DFT results

ordered SrHf$_{0.5}$Ti$_{0.5}$O$_3$ in P4/m by DFT-PBEsol -> mean electron effective mass 0.64 m_e
CdAu$_3$ in Pm$\bar{3}$m by DFT-PBE (remark: doubtful) -> density of states within about 0.2 eV of the Fermi level 0.318 states/eV per atom, mean Fermi velocity 11.29 10⁵ m/s
CdMnSe$_2$ in Pm by LDA (VWN) -> net magnetic moment 0.0 μB/atom
Na$_3$TaNb$_2$O$_9$ in P$\bar{3}$m1, +3% biaxial strain in the (0001) plane by DFT-PBE -> strain normal to the (0001) plane -2.644 %